Q: What does DFT-PBEsol give for SrNbP2O8 (space group C2/m)?
A: The DOS near E_F (about ±0.4 eV) is 0.468 states/eV per atom, the G_VRH is 38.14 GPa, the isotropic Young's modulus in the Voigt–Reuss–Hill (VRH) scheme is 96.16 GPa, the Hill-averaged Poisson ratio is 0.261, the polycrystalline longitudinal sound velocity is 5.575 km s⁻¹ and the isotropic aggregate V_S is 3.172 km s⁻¹.

Q: What does rVV10 give for SnC2N2Te2 (space group P-1)?
A: The formation energy is 0.32 eV atom⁻¹.

Q: What does DFT-PBEsol give for Hf₂Nb₂Al₃ (space group P6/mmm)?
A: The formation energy is -0.22 eV atom⁻¹.

Q: What does DFT-PBEsol give for HfGe₃O₈ (space group Cmmm)?
A: The formation energy is -2.15 eV atom⁻¹.

Q: What does PET-OMat-S (machine-learned potential) give for LiCu2VSeS3 (space group Cm)?
A: The bulk modulus is 26 GPa.

Q: What does DFT-HSE06 give for SrW₂Si₂C (space group P4/mmm)?
A: The min. optical phonon freq. at Γ (imag. as negative) is 129.4 cm-1.

Task: estimate the N12 result for SrCaAuBi (space group F4̄3m) (remark: doubtful: the gap is so narrow that the bands may be crossed or inverted).
Answer: calculated min. direct gap 0.145 eV

Q: What does DFT-PBEsol give for Mg₃Cd₃Se₂Te₄ (space group P3m1) (remark: without LO-TO splitting)?
A: The top zone-centre optical mode is 298 cm-1.